First-principles data

When the removal of one surface atom as TiF2(g) on TiN(111), with a full layer of O in the places of the next N, after adsorbing 12.9 F per nm² (0.93 nm² cell) is calculated with RPBE//r2SCAN+rVV10 (remark: not checked against measurements; a rebuilt layer, which a real surface needn't reach; an upper bound), the removal energy at the easiest site found, with any ligands taken from the surface is 4.34 eV.
We ran DD-PBE0 on H interstitial in amorphous In-Zn-O (In:Zn = 5:1) (average over sites) (remark: a learned potential made the glass; not checked against measurements) and found that its (+1/-1) transition level below the conduction band minimum (only hydride configurations counted for charge -1) is -1.12 eV.
We ran r2SCAN meta-GGA on an O atom (bonded to 4 Zn; 2.90 Å from the defect) at interstitial H (charge +1; as a hydroxyl; nearest metals Zn at 2.3 Å, Zn at 2.4 Å, Zn at 2.5 Å, Zn at 2.6 Å and In at 2.7 Å) in amorphous indium gallium zinc oxide with an atomic ratio of In:Ga:Zn = 1:1:4 (remark: such values missed their lab check; a learned potential made the glass; the sign means little, as η is near 1) and found that its ¹⁷O QCC (C_Q) is -1.71 MHz and its EFG tensor asymmetry is 0.98.
When the reaction HfI4 → HfI3* + I* at a full inhibitor layer of butylphosphonic acid (bound by BuPO3H2 → PC4H10O3* + ½ H2; 5.7 per nm²), less one molecule per cell, on clean (0001) surface of ruthenium (1.57 nm² supercell, gas pressure 10 Pa) is calculated with transition-state theory on r2SCAN+rVV10 (remark: not checked against measurements; from a constrained structure, not a true saddle; includes a rearrangement of the surface; the inhibitors move aside, over an unknown barrier; the reference layer relaxed to a lower form; the top may be a constrained point on the way into the layer; with estimated vibrations), the lg(A/s⁻¹) for the forward reaction of the adsorbed reactant, T = 250 °C is 12.1 and the log10[k(250 °C)/s⁻¹] for the adsorbed precursor state reacting is -7.0.
We ran rev-vdW-DF2 on N2 adsorbed on Al/Rh-terminated RhAl(110) and found that its nearest surface Rh distance from adsorbate N is 1.99 angstrom and its N–N bond length in the adsorbate is 1.12 angstrom.
When zinc blende GaN with Zn on 4.17% of the cation sites and Hf on 4.17% of the cation sites (stress-free, one quasi-random Ga44Zn2Hf2N48 cell) is calculated with r2SCAN meta-GGA (remark: not checked against measurements), the lattice constant a is 4.522 angstrom.
We ran B2GP-PLYP-D3(BJ)//ωB97X-D3(BJ) on the gas-phase dissociation HfCp2Me2 → HfCp2Me + CH3 (remark: not checked against measurements) and found that its bond strength (BDE, 0 K) is 2.91 eV.
We ran DFT-LDA on the perovskite polymorph of BaTiO3 ((001) film, +1% biaxial epitaxial strain, Amm2, apc ≤ bpc) (remark: not checked against measurements) and found that its a is 3.987 angstrom, its b-axis lattice constant is 3.987 angstrom, its lattice parameter c is 3.907 angstrom, its formula-unit volume is 62.12 Å^3 and its mean interoctahedral B–X–B bond angle is 173.3 degrees.
When adsorbed HfF on the silicon-terminated (210) surface of HfSi (indexed with b < c < a) is calculated with rev-vdW-DF2, the sum of net atomic Bader charges over the adsorbate is 0.46 e, the ΔΦ upon adsorption (1 adsorbate per 1.07 nm²) is 0.39 eV and the largest harmonic frequency of the adsorbed species is 601 cm⁻¹.
We ran RPBE//rev-vdW-DF2 on the reaction SiI2N(C(CH3)(NCH3))(CH3)* → SiIN(C(CH3)(NCH3))(CH3)* + I* on Si-terminated IrSi(011) (axes b < a < c) (remark: no saddle, as the path falls straight to the products) and found that its Ea along the proposed path (from the adsorbed reactant) is 0.22 eV.
When the dissociation of adsorbed CHCHCHC into adsorbed CCHCHC and H on Rh(111) is calculated with rev-vdW-DF2 (remark: this method missed its lab check), the activation energy from the adsorbed reactant is 0.33 eV.
We ran r2SCAN on r2SCAN+rVV10 geometries on a surface Mo atom (bonded to 10 Mo, and to O of the adsorbate; level with the adsorbate-free surface's top heavy atom; one of 2 alike) beside intact adsorbed AlMe2(OiPr) on pristine molybdenum (110) substrate (0.89 nm⁻² coverage) (remark: at best metastable, as a reacted form is lower) and found that its Q_Bader of Mo (ground state) is 0.20 e, its QTAIM charge of Mo in the presence of the core hole, including the hole's charge is -0.23 e and its spread of the Mo 3d5/2 initial-state shifts across like atoms (highest minus lowest) is 0.08 eV.